First-principles data

PBEsol predicts that the band of the Si-O stretch of O bonded to Mo and Si (mixed with the symmetric Mo-O stretch of O bonded to Mo and Si; one mode per cell) at the reacting site after the step O-H* + O-MoCl4* → (O)2MoCl3* + HCl (earlier: MoCl5 binds at O-H and loses Cl as HCl) on amorphous SiO2 with 4.1 OH/nm² (1.5 nm² surface cell) (remark: one small patch, and a learned potential made the glass; the product may have lower forms) has an average length of the bonds undergoing the stretching vibration of 1.640 Å.
rev-vdW-DF2 gives the band of the Ge-N stretch of N bonded to two C and Ge (mixed with the skeletal bend at N bonded to two C and Ge; one mode per cell) at the reacting site after the step Ge-H* + SiMe3(NMe2) → Ge-NMe2* + SiHMe3 on H–Ge(100)(2×1) with one Ge–H bond per dimer atom (1.3 nm² surface cell) (remark: the product may have lower forms) an average length of the bonds undergoing the stretching vibration of 1.873 Å.
rev-vdW-DF2 predicts that the band of the B-F stretch of F bonded to B (one mode per cell) at the reacting site before the step F* + BF2* → BF3 (earlier: BF3 dissociates at its bond to F) on clean (0001) surface of ruthenium (1.0 nm² surface cell) has an average length of the bonds undergoing the stretching vibration of 1.330 Å.
rev-vdW-DF2 gives the band of the antisymmetric N-H stretch of weakly hydrogen-bonded NH2 bonded to Si (3 modes per cell) at the reacting site after the step N-H* + SiMe3(NMe2) → N-SiMe2(NMe2)* + CH4 on β-Si3N4(0001) with 6.0 NH2 and 6.0 NH per nm² (1.5 nm² cell) (remark: the product may have lower forms) an average length of the bonds undergoing the stretching vibration of 1.020 Å.
PBEsol predicts that the band of the antisymmetric Si-H stretch of SiH3 bonded to Ge (2 modes per cell) at the reacting site after the step Si2H6(g) → SiH3* + SiH3* (at the two atoms of one dimer (bare Si and bare Ge)) on Si(001)-2×1 with adsorbed H on all spectator sites (2.4 nm² surface cell) (remark: the product may have lower forms) has an average length of the bonds undergoing the stretching vibration of 1.499 Å.
PBEsol gives the band of the Mo-Cl stretch of Cl bonded to Mo (2 modes per cell) at the reacting site after the step O-H* + MoCl5 → O-MoCl4* + HCl on hydroxylated alpha-Al2O3 (0001) carrying 15.3 × 10¹⁴ bridging OH/cm² (1.4 nm² surface cell) (remark: the product may have lower forms) an average length of the bonds undergoing the stretching vibration of 2.322 Å.
rev-vdW-DF2 gives the band of the antisymmetric C-H stretch of CH2 bonded to C and S (mixed with the antisymmetric C-H stretch of CH3 bonded to C; one mode per cell) at the reacting site after the step OH* + EtSH → SEt* + H2O on hydroxylated monoclinic HfO2(-111) slab carrying 2.3 bridging and 2.3 terminal OH groups per square nanometer (1.3 nm² surface cell) (remark: the product may have lower forms) an average length of the bonds undergoing the stretching vibration of 1.100 Å.